Calculated properties

Crystal, Symmetry, Case, Functional, Remark, Result
the gas-phase dissociation RhCp(CO)(N2)⁺ → RhCp(CO)⁺ + N2, -, -, ωB97M-V//ωB97X-D3(BJ), not checked against measurements, dissociation energy at 0 K 0.81 eV
amorphous In-Ga-Zn oxide (In:Ga:Zn = 10:1:1), -, "O atom (neighbours Zn at 2.00 Å (which has 4 O), In at 2.09 Å (4 O), In at 2.15 Å (4 O), In at 2.64 Å (6 O); 2.75 Å from the defect) at an O vacancy (charge +1; the missing O was bonded to 4 In; nearest metals In at 2.2 Å, In at 2.3 Å, In at 2.4 Å and In at 2.7 Å)", r2SCAN meta-GGA, a learned potential made the glass; it may ionize in a larger cell; this form is never the stable one in HSE06, net s spin on the atom (in its PAW sphere) 0.007 electrons; net p spin on the atom (in its PAW sphere) 0.036 electrons
Cu (copper), #225, "Cl_Cu-H_i pair, 108-site supercell", r2SCAN meta-GGA, -, Cl-H distance (in the most stable configuration found) 2.46 Å
Σ33 [112̄](714) symmetric tilt boundary in RhAl (CsCl structure), -, -, RPBE, not checked against measurements, grain boundary energy 1.414 J/m²
non-crystalline In-Zn oxide of metal composition In:Zn = 1:2, -, "O atom (bonded to 2 In and 1 Zn; 2.31 Å from the defect) at an O vacancy (charge +2; the missing O was bonded to 1 In and 3 Zn; nearest metals In at 2.3 Å, Zn at 2.4 Å, Zn at 2.5 Å, Zn at 2.7 Å and Zn at 3.3 Å)", r2SCAN meta-GGA, "not checked against measurements; a learned potential made the glass; without the cell's charged background, about 0.2 eV higher per unit of positive charge; with the core hole its sign may differ", initial-state O 1s binding-energy shift (relative to its element's mean in the defect-free film) -0.01 eV; initial-state O 1s binding-energy shift (relative to the same atom without the defect) 0.12 eV
breakdown of Si(CH₃)₂(OH) already adsorbed on molybdenum (110) into Si(CH₃)(OH)* and CH₃*, -, -, r2SCAN+rVV10//rev-vdW-DF2, not checked against measurements, reaction energy (each species adsorbed separately) -0.41 eV
NH₃-aided aqueous reaction of water with the Ga₂O₃ model cluster Ga(OH)₂(H₂O)-OGa(OH)₂(H₂O) that breaks the Ga–O bond, -, "3 further explicit waters, etchant at 1 mol/L, hydrolysis", LC-ωPBE-D3(BJ)/SMD//B3LYP-D4, "this method missed its lab check; the change with temperature is unreliable; the metal has fewer neighbors than in many solids, so may react far more easily than its film; the metal may hold too few waters; ωB97M-V's barriers on metals are below measured ones; forms with a further bridge, which can be much lower, were left out", "log10 of the Eyring rate per bond in s⁻¹ (80 °C, 1 mol/L of etchant) 7.7"
beta-silicon nitride, -, "native N interstitial, charge +2, spin 1/2, about Cs symmetry, nucleus: Si with 4 N at 1.67 to 1.94 Å, 2.68 Å from the atom with the most spin", PBEsol on HSE06 geometries, the isotropic part lacks core polarization, isotropic ²⁹Si hyperfine coupling a -46.7 MHz; axial ²⁹Si hyperfine coupling b (A∥ = a + 2b) -6.91 MHz
gas-phase dissociative electron attachment e⁻ + Ti(OEt)2 → Ti(OEt)⁻ + OEt, -, -, B2GP-PLYP-D3(BJ)//ωB97X-D3(BJ), not checked against measurements; a structure keeps a stray imaginary mode, thermochemical threshold energy at 0 K 4.39 eV
GaN, P63mc, "H on N's site at the threading screw (c-type) dislocation, Burgers vector [0001], line along [0001], lowest core structure found, one defect per 10.4 Å of line", r2SCAN meta-GGA, this method missed its lab check in Si, "binding energy to the dislocation (positive if they attract, Fermi level 1.02 eV above the valence band) 4.36 eV; binding energy to the dislocation (positive if they attract, Fermi level 2.25 eV above the valence band) 5.55 eV"
non-crystalline In-Zn oxide of metal composition In:Zn = 1:1, -, "In atom (with a share of the trapped electrons; neighbours O at 2.18, 2.21, 2.27, 2.35 and 2.41 Å; nearest metal Zn at 2.71 Å; 2.0 Å from the defect) at an O vacancy (charge 0; the missing O was bonded to 2 In and 3 Zn; nearest metals Zn at 1.7 Å, In at 2.0 Å, Zn at 2.2 Å, Zn at 2.6 Å and In at 2.6 Å)", LAK ΔSCF on r2SCAN geometries, not checked against measurements; a learned potential made the glass, core-level In 3d binding-energy shift (relative to its element's mean in the defect-free film) -0.33 eV
monoclinic HfO₂(1̄11) hydroxylated to 2.3 bridged and 2.3 terminal OH groups/nm², -, "Cl atom (bonded to Hf of the surface; accepting an H bond from O) of reacted SiH3Cl (split into SiH3 (on Hf and O) and Cl (on Hf)), coverage 0.76 per nm²", r2SCAN on r2SCAN+rVV10 geometries, other products may be lower, "Bader charge of Cl (ground state) -0.72 e; Bader charge of Cl (with the core hole, counting its charge) 0.04 e; adsorbate's gain of Bader electrons with the core hole (which overstates the charge transfer) 0.21"
TiO₂ in the anatase structure with Ti-site substitution of 5 Ge per 8 f.u., -, "one quasi-random cell, stress-free", HSE06 on r2SCAN+rVV10 geometries, the same calculation in r2SCAN+rVV10 missed its lab check; these methods wrongly put other TiO2 phases below rutile, energy relative to the rutile phase 72.6 meV per formula unit
amorphous In-Ga-Zn oxide (In:Ga:Zn = 5:1:3), -, "O atom (neighbours In at 2.04 Å (which has 5 O), In at 2.04 Å (5 O), In at 2.13 Å (6 O); 2.35 Å from the defect) at an O vacancy (charge +2; the missing O was bonded to 3 In and 1 Zn; nearest metals In at 2.3 Å, In at 2.7 Å, Zn at 2.7 Å, In at 2.8 Å and In at 3.4 Å), 1 eV broadening, energy scale calibrated to ZnO's measured peak", r2SCAN with a full core hole, not checked against measurements; a learned potential made the glass; includes a lasting rearrangement of the glass, peak cross-section of the O K-edge absorption (1st of 3 peaks) 0.91 Mb; peak cross-section of the O K-edge absorption (2nd of 3 peaks) 0.71 Mb; peak cross-section of the O K-edge absorption (3rd of 3 peaks) 0.42 Mb
"magnesium- and titanium-codoped wurtzite AlN, with 4.17% and 4.17% of cation sites occupied, respectively", -, "stress-free, one quasi-random Al44Mg2Ti2N48 cell", r2SCAN meta-GGA, not checked against measurements, lattice constant a 3.127 Å; lattice constant c 4.988 Å
isolated Cr⁰–In⁰ atom pair, -, "lowest electronic state found, head-on collision, by centre-of-mass energy", scalar-relativistic CCSD(T), not checked against measurements, distance of closest approach (at 3000 eV) 0.4273 Å